First-principles data

compound; symmetry; functional; T_N (fit to magnetic configurations) [K]; observed
Fe2BaO4; Ama2, no. 40; r2SCAN+U fit to orders, Monte Carlo; 816; Fe2BaO4 (orthorhombic, Cmc21): Néel temperature = 880 K